Task: estimate the r2SCAN with HSE06 band edges result for Fe_{i} in wurtzite GaN in P63mc (remark: a lower state may be missing; less sure for a partly filled d or f shell; the host's gap may be too narrow).
Answer: (2+/1+) double donor level above the valence band 1.74 eV, (2+/1+) double donor level below the conduction band 1.48 eV, (1+/0) donor level above the valence band 2.97 eV and (1+/0) donor level below the conduction band 0.24 eV

Q: What does scalar-relativistic PBE0 give for a neutral Si atom interacting with a neutral Te atom in vacuum (lowest state found, head-on (180° c.m. scattering), c.m. energies) (remark: not checked against measurements)?
A: The r_min at 1 eV is 1.756 Å, the r_min at 3 eV is 1.698 Å, the r_min at 10 eV is 1.561 Å, the r_min at 30 eV is 1.349 Å, the r_min at 100 eV is 1.051 Å and the r_min at 300 eV is 0.800 Å.

Q: What does r2SCAN meta-GGA give for a vanadium dopant on a silicon site in quartz (SiO2) in P3221 (total magnetic moment 1 μB for q = 0 and 2 μB for q = -1) (remark: this method missed its lab check)?
A: The (0/1-) acceptor level above the valence band is 4.36 eV and the (0/1-) acceptor level below the conduction band is 2.25 eV.

Task: estimate the RPBE//rev-vdW-DF2 result for the elementary step CH3CH(CH3)OH* → CH3CH(CH2)OH* + H* on F-covered Ir(111) with 11.6 preadsorbed F atoms per nm² (surface cell area 1.03 nm²).
Answer: barrier height from the adsorbed reactant to the transition state 0.69 eV and coverage-induced shift of the transition-state energy from its clean-surface value, both relative to the gas phase -1.09 eV

Q: What does r2SCAN on r2SCAN+rVV10 geometries give for the reaction B-C + NH3 → B-NH2 + H-C of one molecule with one B-C bond in amorphous SiBCN with 8 at.% H (Si28B24N54C8H10 model) (at one 1.64 Å bond picked for a low transition state and for a low product, with the attacked B bonded to 1 N and 2 C, and the leaving C to 2 B and 2 Si at angles of 91°, 117° and 121° to the bond) (remark: not checked against measurements; the glass is a bond-switching model; this glass's gap and easiest reactions may be those of defects)?
A: The relative energy ΔE of the reactant complex (free gas + empty glass = 0) is -1.03 eV.

Q: What does HSE06 on r2SCAN+rVV10 geometries give for wurtzite Al0.67Sc0.33N with Gd on 8.33% of the cation sites (stress-free, one quasi-random Al28Sc16Gd4N48 cell, uniform polarization reversal through the layered hexagonal structure) (remark: not checked against measurements)?
A: The ferroelectric switching energy barrier is 104.6 meV per formula unit.

Task: estimate the r2SCAN meta-GGA result for the hop of a host Si atom into an adjacent Si vacancy in ZrSi in Cmcm (jump distance 3.76 Å, fractional displacement (0, 0, -1)) (remark: not checked against measurements).
Answer: energy barrier Eb 4.70 eV

Q: What does DFT (PBEsol) give for the band of the Si-H stretch of SiH2 bonded to C and Ge (2 modes per cell) at the reacting site after the step SiH3CH3(g) → SiH2CH3* + H* (at the two atoms of one dimer (bare Si and bare Ge)) on adsorbate-free Si(001)-(2x1) (cell area 2.4 nm²) (remark: the product may have lower forms)?
A: The average bond length for the stretching mode is 1.501 Å.

Task: estimate the r2SCAN+rVV10 on rescaled rev-vdW-DF2 geometries result for the N_Co defect 3.0 Å beneath the Co/Si-terminated (100) surface of CoSi (structural relaxation displaces nitrogen from the site) (remark: the same calculation in rev-vdW-DF2 missed its lab check on pure metals; the slab may have a lower magnetic state).
Answer: segregation energy ΔE_seg referenced to a like site 4.3 Å beneath the surface (negative values favour this site) -0.50 eV

Q: What does r2SCAN meta-GGA give for a Zn atom (bonded to 4 O; 3.37 Å from the defect) at interstitial H (charge -1; as a hydroxyl; nearest metals Ga at 2.3 Å, Zn at 2.4 Å, Zn at 2.5 Å, Zn at 2.5 Å and In at 3.1 Å) in amorphous indium gallium zinc oxide with an atomic ratio of In:Ga:Zn = 1:1:2 (remark: such values missed their lab check; a learned potential made the glass; it may ionize in a larger cell; metals trap two of the electrons, and in HSE06 such forms are almost never as stable as charge +1)?
A: The QCC C_Q for Zn-67 is -18.4 MHz and the quadrupolar asymmetry is 0.35.

Q: What does PBE0-D3(BJ) give for the gas-phase reaction BH2OCH(CH2N(CH3)2)(CH3) → BH2OCHCH2N(CH3)2 + CH3 (remark: not checked against measurements)?
A: The molar enthalpy of reaction at 298 K is 333.7 kJ mol⁻¹ and the ΔS_rxn (298 K, 1 bar) is 176 J/(mol K).

Task: estimate the PBE0-D3(BJ)//ωB97X-D3(BJ) result for the gas-phase ion-pair formation e⁻ + VO(OMe)3 → V(OMe)3⁺ + O⁻ + e⁻ (remark: not checked against measurements).
Answer: thermochemical threshold at 0 K 11.12 eV